WC gives TiGeO4 (No. 26) (remark: doubtful: it includes the strain energy of another functional's geometry) a heat of formation of -2.32 eV per atom.
HSE12s gives C2SiGe3 (No. 8) a calculated band-gap energy of 0.00 eV.
HSE gives CsCl-type MgSc a calculated band-gap energy of 0.00 eV.
r2SCAN+D3(BJ) gives CdZnSSe (No. 6) a heat of formation of -0.83 eV per atom.
r²SCAN predicts that SrYZn (No. 129) (remark: doubtful) has a ρ_ph(300 K) in the ab plane of 97.96 micro-ohm cm, a c-axis resistivity due to electron-phonon scattering at 300 K of 323.5 micro-ohm cm, a λ of 0.526 and an electronic mean free path ℓ at 300 K of 2.745 nm.
GGA-PBEsol gives Au2CrO2 (No. 164) ((0001)-plane biaxial strain: -1%) a spin polarization near the Fermi level of 84.14 %, a highest spin moment of any atom of 2.248 μB, an elastic strain energy of 2.471 meV atom⁻¹ and an average in-plane stress (tensile positive) of -3.027 GPa.
HISS+SOC gives InSnSb (No. 216) (in the unit cell of AgSnSb) a calculated band-gap energy of 0.00 eV.
vdW-DF3-opt1 predicts that Mg2Hg2Se3Te (P3m1) has an atomic volume of 29.4 Å³ per atom.
AK13 gives Al7InO12 (Pm) a calculated band-gap energy of 4.14 eV.
mBEEF gives CsScCdF6 (P312) a calculated band-gap energy of 5.87 eV.
r²SCAN gives La4Au3Zn (P4/mmm) (at 8 GPa) a DOS within ~0.2 eV of E_F of 0.797 states/eV per atom.
GGA-PBEsol gives Mo2Ru4CuAl (No. 166) a lowest zone-center optical phonon frequency (negative if imaginary) of 111.5 1/cm, a ρ_ph(300 K) in the ab plane of 39.06 micro-ohm cm, a c-axis resistivity due to electron-phonon scattering at 300 K of 36.99 micro-ohm cm, a λ of 0.305 and an electronic mean free path ℓ at 300 K of 6.638 nm.
GGA-PBEsol gives NbRhGe (No. 216) a heat of formation of -0.59 eV per atom.
r²SCAN gives Hf2SnC (No. 160) a mass density of 11.67 g/cm3, a mean nearest-neighbor separation of 2.472 Å, an a-axis length of 3.317 Å, a c-axis length of 21.85 Å and a ⟨d⟩ from the Sn site to its 13 NNs of 3.235 Å. Experiment gives Hf2SnC (P63/mmc) a density of 11.8 g/cm³ (theoretical density from lattice parameters).
r²SCAN predicts that PtAu5 (No. 12) (P = 8 GPa) has a longest Pt–neighbour distance in the first coordination sphere of 2.881 Å and a volume strain ε_V of -4.151 %.
GGA-PBEsol predicts that Cs2Au6Se3S (No. 8) has a lowest zone-center optical phonon frequency (negative if imaginary) of 18.00 1/cm, an average high-frequency dielectric constant of 6.628 and a mean long-wavelength refractive index of 2.575.
PET-MAD-S 1.6 (machine-learned potential) gives BeZn3Se4 (I-42m) a heat of formation of -0.89 eV per atom.
PET-OMat-S (machine-learned potential) predicts that Sc2ZrIn (No. 25) has a heat of formation of -0.20 eV per atom.
GGA-PBEsol gives Hf2In2N (No. 166) a single-crystal elastic constant C33 of 228.1 GPa, a single-crystal elastic constant C44 of 47.88 GPa, a directionally averaged bare plasma frequency of 4.438 eV, an intraband plasma frequency ω_p (E ∥ ab) of 4.791 eV, a c-axis unscreened plasma energy of 3.630 eV and a bulk resistivity × MFP, directional mean of 16.65 10⁻¹⁶ Ω m².
HSE predicts that RhAl7 (No. 123) (remark: without LO-TO splitting) has a highest-frequency Γ mode without LO–TO splitting of 360 1/cm.
DFT-LDA predicts that CdGaAsS (R3m) has a Debye temperature from elastic constants of 286.1 K.
PBEsol+D3(BJ) predicts that Pb3GeO4 (No. 107) (remark: doubtful: it includes the strain energy of another functional's geometry) has a heat of formation of -1.12 eV per atom.
GGA-PBEsol predicts that Hf2PdN (No. 194) has a DOS within ~0.2 eV of E_F of 0.651 states/eV per atom, a G_H of 78.15 GPa, a Hill-averaged Young's modulus of 206.5 GPa, a single-crystal elastic constant C11 of 292.6 GPa, a single-crystal elastic constant C12 of 138.7 GPa and a single-crystal elastic constant C13 of 127.5 GPa.
MS0 predicts that Sn6SiO8 (No. 216) (remark: doubtful) has an orientationally averaged effective hole mass (harmonic average) of 1.363 m₀.
r²SCAN predicts that β-NaFeO2-type MgSnN2 has an atomic volume of 13.9 Å³ per atom.
r²SCAN gives Ba2Pt2RhAuB4 (No. 21) a calculated band-gap energy of 0.00 eV.
HSE gives Ge3CO8 (No. 1) (in the unit cell of Si3CO8) a lowest zone-center optical phonon frequency (negative if imaginary) of 23.74 1/cm.
PET-OMAD-S (machine-learned potential) predicts that BaYAgSe3 (No. 63) has a G_H of 22.76 GPa, a Hill-averaged Young's modulus of 58.62 GPa, a Voigt-Reuss-Hill Poisson ratio ν_VRH of 0.288, a polycrystalline P-wave velocity of 3.546 km/s, a transverse sound velocity v_t of the polycrystalline aggregate of 1.935 km/s and a Debye temperature from elastic constants of 216.9 K.
r²SCAN predicts that Au2ZnAsS4 (I-42m) has a mass density of 6.274 g/cm3, a mean nearest-neighbor separation of 2.390 Å, an a-axis length of 5.496 Å, a c-axis length of 11.61 Å and a ⟨d⟩ from the Au site to its 4 NNs of 2.479 Å.
DFT-LDA gives HfZrTi2N4 (No. 65) a calculated band-gap energy of 0.00 eV.
GGA-PBEsol predicts that GaBP2 (No. 115) has a calculated band-gap energy of 0.23 eV.
r²SCAN predicts that GaAl5Sb3As3 (No. 156) (remark: doubtful: the gap is so narrow that the bands may be inverted) has an electron effective mass of 0.08 m₀.